DFT results

[ωB97M-V/SMD//B3LYP-D4] aqueous cleavage of the Si-O bond of Si(OSiH3)(OH)2-OSiH3 (a cluster model of SiO2) by water (helped by NH4⁺), extra explicit waters: 3, etchant: 1 M, mechanism: associative (remark: this method missed its lab check): electronic energy of the reactant complex relative to the separated reactants = -51.3 kJ/mol, electronic energy of the first transition state relative to the separated reactants (Si-O forms) = -10.2 kJ/mol, electronic energy of the first intermediate relative to the separated reactants (adduct) = -14.0 kJ/mol, electronic energy of the second transition state relative to the separated reactants (H transfer) = 16.7 kJ/mol, electronic energy of the second intermediate relative to the separated reactants (adduct) = 4.9 kJ/mol, electronic energy of the third transition state relative to the separated reactants (H transfer) = 6.3 kJ/mol
[ωB97M-V/SMD//B3LYP-D4] aqueous cleavage of the Hf-O bond of Hf(OH)3-OTi(OH)3 (a cluster model of doped or mixed HfO2) by acid hydrolysis with H3O⁺, 3 more waters included explicitly, 1 mol dm⁻³ etchant, proceeds by hydrolysis (remark: this method missed its lab check; includes the metal's uptake of water; the metal may hold too few waters; forms with a further bridge, which can be much lower, were left out): electronic energy of the reactant complex relative to the separated reactants = -154.6 kJ/mol, electronic energy of the transition state relative to the separated reactants (Hf-O breaks) = -83.9 kJ/mol, electronic energy of the product complex relative to the separated reactants = -116.8 kJ/mol